Q: What does B3LYP-D4/C-PCM give for the first transition state in the aqueous cleavage of the Si-N bond of Si(NH2)3-N(SiH3)2 (a cluster model of silicon nitride) by HF with H3O⁺ (3 further explicit waters, etchant at 1 mol/L, its parts already together, associative path; at this point: Si-O forms)?
A: The distance between the central Si and the leaving N is 1.689 Å, the unsigned wavenumber of the imaginary mode is 40 cm^-1, the bond-forming Si–O distance is 3.158 Å and the angle between the incoming and leaving groups at the reaction center is 85 °.

Task: estimate the B3LYP-D4/C-PCM result for the first transition state in the aqueous cleavage of the Si-N bond of Si(NH2)2F-NHSiH3 (a cluster model of silicon nitride) by HF2⁻ with NH4⁺ (3 further explicit waters, etchant at 1 mol/L, its parts already together, associative path; at this point: Si-F forms).
Answer: distance between the central Si and the leaving N 1.689 Å, unsigned wavenumber of the imaginary mode 61 cm^-1, bond-forming Si–F distance 2.816 Å and angle between the incoming and leaving groups at the reaction center 84 °

Task: estimate the B3LYP-D4/C-PCM result for the first transition state in the aqueous cleavage of the Si-N bond of Si(NHSiH3)2(OH)-NHSiH3 (a cluster model of silicon nitride) by HF with acetic acid (3 further explicit waters, etchant at 1 mol/L, its parts already together, associative path; at this point: Si-F forms).
Answer: distance between the central Si and the leaving N 1.831 Å, unsigned wavenumber of the imaginary mode 64 cm^-1, bond-forming Si–F distance 2.434 Å and angle between the incoming and leaving groups at the reaction center 76 °

Q: What does B3LYP-D4/C-PCM give for the third transition structure along the Si–N scission pathway for the aqueous reaction of OH⁻ with silicon nitride modeled as a Si(NH2)3-NH2 cluster (3 further explicit waters, etchant at 1 mol/L, associative path; at this point: Si-N breaks and H transfer)?
A: The distance between the central Si and the leaving N is 2.378 Å and the unsigned wavenumber of the imaginary mode is 117 cm^-1.

Task: estimate the B3LYP-D4/C-PCM result for the third intermediate in the aqueous cleavage of the Si-N bond of Si(NH2)3-NHSi(CH3)3 (a cluster model of SiCN) by acid hydrolysis with H3O⁺ (3 further explicit waters, etchant at 1 mol/L, associative path; at this point: adduct).
Answer: distance between the central Si and the leaving N 1.754 Å, new-bond length d(Si–O) 1.657 Å and angle between the newly bound group and the leaving group at the reaction center 114 °

Q: What does ωB97X-D3(BJ) give for gaseous Si(NEt2)⁻ (triplet, anion of: (diethylamido)silicon) (remark: a ground state's spin is unsure; more diffuse functions might bind the anion more)?
A: The Si-N internuclear distance is 1.804 Å.

Q: What does B3LYP-D4/C-PCM give for the third activated complex formed as water breaks the Si–N bond of Si(NH2)2(OH)-N(SiH3)2 (a cluster mimicking silicon nitride) with the help of H3PO4 in an aqueous medium (3 further explicit waters, etchant at 1 mol/L, associative path; at this point: Si-O forms)?
A: The distance between the central Si and the leaving N is 1.745 Å, the unsigned wavenumber of the imaginary mode is 62 cm^-1, the bond-forming Si–O distance is 2.787 Å and the angle between the incoming and leaving groups at the reaction center is 176 °.

Task: estimate the B3LYP-D4/C-PCM result for the fourth transition state in the aqueous cleavage of the Si-N bond of Si(NHSiH3)2F-NHSiH3 (a cluster model of silicon nitride) by water (helped by ethylenediamine) (3 further explicit waters, etchant at 1 mol/L, associative path; at this point: Si-N breaks and H transfer).
Answer: distance between the central Si and the leaving N 2.147 Å and unsigned wavenumber of the imaginary mode 816 cm^-1

Q: What does B3LYP-D4/C-PCM give for the second intermediate in the aqueous cleavage of the Si-N bond of SiH2(NH2)-NHSiH3 (a cluster model of hydrogen-rich nitride or polysilazane) by HF with H3O⁺ (3 further explicit waters, etchant at 1 mol/L, its parts already together, associative path; at this point: adduct)?
A: The distance between the central Si and the leaving N is 2.029 Å, the new-bond length d(Si–O) is 1.663 Å and the angle between the newly bound group and the leaving group at the reaction center is 87 °.

Q: What does B3LYP-D4/C-PCM give for the second transition state in the aqueous cleavage of the Si-N bond of Si(NH2)3-N(SiH3)2 (a cluster model of silicon nitride) by HF with H3PO4 (3 further explicit waters, etchant at 1 mol/L, its parts already together, associative path; at this point: H transfer)?
A: The distance between the central Si and the leaving N is 1.742 Å and the unsigned wavenumber of the imaginary mode is 450 cm^-1.

Task: estimate the B3LYP-D4/C-PCM result for the second transition state in the aqueous cleavage of the Si-N bond of Si(NH2)2F-NHSiH3 (a cluster model of silicon nitride) by HF with H3PO4 (3 further explicit waters, etchant at 1 mol/L, its parts already together, associative path; at this point: H transfer).
Answer: distance between the central Si and the leaving N 1.711 Å and unsigned wavenumber of the imaginary mode 282 cm^-1

Task: estimate the B3LYP-D4/C-PCM result for the second transition state of the Si-N bond-breaking wet-etch reaction of Si(NH2)2F-NH2 (SiN_x cluster model) with aqueous OH⁻ (3 further explicit waters, etchant at 1 mol/L, associative path; at this point: H transfer).
Answer: distance between the central Si and the leaving N 1.753 Å and unsigned wavenumber of the imaginary mode 1046 cm^-1

Q: What does B3LYP-D4/C-PCM give for the second transition state in the aqueous cleavage of the Si-N bond of Si(OH)3-N(SiH3)2 (a cluster model of silicon nitride) by HF with H3O⁺ (3 further explicit waters, etchant at 1 mol/L, its parts already together, associative path; at this point: Si-N breaks)?
A: The distance between the central Si and the leaving N is 2.426 Å and the unsigned wavenumber of the imaginary mode is 178 cm^-1.

Q: What does B3LYP-D4/C-PCM give for the second intermediate in the aqueous cleavage of the Si-N bond of Si(NH2)2(OH)-NHSiH3 (a cluster model of silicon nitride) by water (helped by F⁻) (3 further explicit waters, etchant at 1 mol/L, associative path; at this point: adduct)?
A: The distance between the central Si and the leaving N is 1.747 Å.

Task: estimate the B3LYP-D4/C-PCM result for the intermediate in the aqueous cleavage of the Si-N bond of SiF3-NHSiH3 (a cluster model of silicon nitride) by F⁻ (no further explicit waters, etchant at 1 mol/L, associative path; at this point: adduct).
Answer: distance between the central Si and the leaving N 1.718 Å

Q: What does B3LYP-D4/C-PCM give for the fifth transition state in the aqueous cleavage of the Si-N bond of Si(NH2)F2-NH2 (a cluster model of silicon nitride) by H3PO4 (3 further explicit waters, etchant at 1 mol/L, associative path; at this point: 2 H transfers)?
A: The distance between the central Si and the leaving N is 1.911 Å and the unsigned wavenumber of the imaginary mode is 491 cm^-1.

Task: estimate the B3LYP-D4/C-PCM result for the second intermediate in the aqueous cleavage of the Si-N bond of Si(NH2)2-NH in the ring Si(NH2)2NH(SiH2NH) (a cluster model of silicon nitride) by acid hydrolysis with H3O⁺ (3 further explicit waters, etchant at 1 mol/L, associative path; at this point: adduct).
Answer: distance between the central Si and the leaving N 1.861 Å, new-bond length d(Si–O) 1.712 Å and angle between the newly bound group and the leaving group at the reaction center 97 °

Q: What does B3LYP-D4/C-PCM give for the first transition state in the aqueous cleavage of the Si-N bond of Si(NH2)2F-NHSiH3 (a cluster model of silicon nitride) by HF (6 further explicit waters, etchant at 1 mol/L, associative path; at this point: Si-F forms)?
A: The distance between the central Si and the leaving N is 1.689 Å, the unsigned wavenumber of the imaginary mode is 89 cm^-1, the bond-forming Si–F distance is 2.780 Å and the angle between the incoming and leaving groups at the reaction center is 83 °.

Task: estimate the B3LYP-D4/C-PCM result for the second transition state in the aqueous cleavage of the Si-N bond of SiH-NH at a corner of the cage Si4(NH)6, whose other corners bear H (a cluster model of silicon nitride) by F⁻ (3 further explicit waters, etchant at 1 mol/L, associative path; at this point: H transfer).
Answer: distance between the central Si and the leaving N 1.977 Å and unsigned wavenumber of the imaginary mode 1070 cm^-1

Q: What does B3LYP-D4/C-PCM give for the first transition state for cleavage of the Si-N bond in the silicon nitride cluster model SiF3-NHSiH3 by aqueous NH2O⁻ (3 further explicit waters, etchant at 1 mol/L, associative path; at this point: Si-N forms and H transfer)?
A: The distance between the central Si and the leaving N is 1.647 Å, the unsigned wavenumber of the imaginary mode is 123 cm^-1, the bond-forming Si–N distance is 2.461 Å and the angle between the incoming and leaving groups at the reaction center is 81 °.

Task: estimate the B3LYP-D4/C-PCM result for the third intermediate in the aqueous cleavage of the Si-N bond of Si(NHSiH3)2F-NHSiH3 (a cluster model of silicon nitride) by HF with HCl (3 further explicit waters, etchant at 1 mol/L, its parts already together, associative path; at this point: adduct).
Answer: distance between the central Si and the leaving N 1.962 Å, new-bond length d(Si–O) 1.868 Å and angle between the newly bound group and the leaving group at the reaction center 88 °